Calculated properties

At the SevenNet-0 (machine-learned potential) level, the (100) surface of Cu3InSe4 (I-42m) (14.0 Å film) shows a surface energy of 0.53 J/m^2. According to DFT-r2SCAN, tetragonal TaCo2Ni (100) (I-4m2) (7.2-Å-thick slab) has a total magnetic moment per atom of 0.69 μ_B/atom. According to DFT-r2SCAN, MoB (P21/m) has a near-Fermi-level density of states (DOS, window half-width ≈ 0.4 eV) of 0.414 states/eV per atom. According to MS0, monoclinic BaAu2Al3 (110) (C2/m) (12.5-Å-thick slab) has a work function φ of 3.34 eV. According to DFT-PBEsol, a neutral I-on-vanadium antisite in a sheet of MgVI4 (36-atom simulation cell) (remark: doubtful: the moment doesn't fit the electron count, so bands are partly filled on this k-mesh) has a total spin moment m_s of the cell of 13.4 μB and a maximum local spin moment of 2.575 μB. According to PET-OMat-S (machine-learned potential), Fe-site Os in tetragonal FeCo4Ga3 (P4/mmm) (site fraction 1/4) has a substitutional energy of 1.22 eV. According to DFT-HSE06, neutral interstitial Kr in trigonal KNiRhCl6 (P312) (27-atom simulation cell) has a computed maximum gap around the Fermi energy of 3.461 eV, a computed occupied-unoccupied gap of 3.461 eV, a total spin moment m_s of the cell of 6 μB and a maximum local spin moment of 1.666 μB. At the DFT-r2SCAN level, AlSc4N5 (R-3m) shows a lattice parameter a of 3.132 angstrom and a cell parameter along the c axis of 38.23 angstrom. At the vdW-DF3-opt1 level, Mg3Pd3In (R-3m) shows a near-Fermi-level density of states (DOS, window half-width ≈ 0.4 eV) of 0.358 states/eV per atom. According to DFT-PBEsol, trigonal HfPd3Al2 (10-10) (P-3m1) (11.5-Å-thick slab) has a near-Fermi-level density of states (DOS, window half-width ≈ 0.2 eV) of 0.512 states/eV per atom. At the DFT-HSE06 level, Ti-site Sb (site 2 of 2) in orthorhombic BTO (C222_1) (site fraction 1/6) shows a computed maximum gap around the Fermi energy of 3.494 eV and a computed occupied-unoccupied gap of 0.000 eV. As measured, undoped BaTiO3 (perovskite, P4mm) has a band gap of 3.3 eV (approximate). At the r2SCAN+D3(BJ) level, Zr-site vanadium (site 3 of 3) in monoclinic ordered Hf0.25Zr0.75S1.5Se0.5 (P2/m) (site fraction 1/6) shows a computed occupied-unoccupied gap of 0.000 eV. At the PET-MAD-S 1.6 (machine-learned potential) level, Ge-site Bi (9-fold site) in hexagonal ScNi6Ge4 (P-6m2) (site fraction 1/12) shows a substitutional energy of 2.29 eV. According to DFT-r2SCAN, triclinic InSnSe3 (P-1) (remark: doubtful: it includes the strain energy of another functional's geometry) has a ΔH_f of -0.49 eV/atom. At the DD-PBE0 level, a neutral Zn vacancy (site 1 of 4) in Mg2CdZn4O7 (R3m) (42-atom cell) shows a computed maximum gap around the Fermi energy of 0.945 eV, a total spin moment m_s of the cell of 2 μB and a maximum local spin moment of 0.661 μB. According to r2SCAN+rVV10, Ga-site Sn in hexagonal Ti4AuGaC2 (P-6m2) (site fraction 1/4) has a near-Fermi-level density of states (DOS, window half-width ≈ 0.4 eV) of 0.529 states/eV per atom. At the HSEsol+SOC level, rhombohedral Na2AgSbCl6 (R3) shows a computed maximum gap around the Fermi energy of 2.899 eV and a computed occupied-unoccupied gap of 2.899 eV. According to PET-OMAD-S (machine-learned potential), a neutral In-on-Y antisite (14-fold site) in hexagonal Y6RhIn2 (P-62m) (relative to the pure elements, supercell of 27 atoms) has a formation enthalpy of -0.46 eV. According to DFT-r2SCAN, a neutral O interstitial in Sr2PbGe2 (Cmmm) (30-atom cell, from the pure elements) has a formation enthalpy of -3.05 eV. According to OFR2, orthorhombic ordered Al0.5In0.5P0.25As0.25Sb0.5 (Amm2) has a ΔH_f of -0.28 eV/atom. At the HSE12s level, monoclinic TiNbSi4 (100) (C2/m) (6.8-Å-thick slab) shows a near-Fermi-level density of states (DOS, window half-width ≈ 0.2 eV) of 0.421 states/eV per atom. According to r2SCAN+rVV10, orthorhombic MoPd2 (110) (Cmcm) (8.3-Å-thick slab) has a work function φ of 4.21 eV. At the PET-OMAD-S (machine-learned potential) level, orthorhombic YRu2BP (Cmcm) shows an elastic Debye temperature θ_D of 409.6 K. At the DFT-PBEsol level, a neutral Ga vacancy (5-fold site) in tetragonal ordered CaRh2In0.5Ga1.5 (P-4m2) (relative to the pure elements, supercell of 30 atoms) shows a formation enthalpy of 2.41 eV.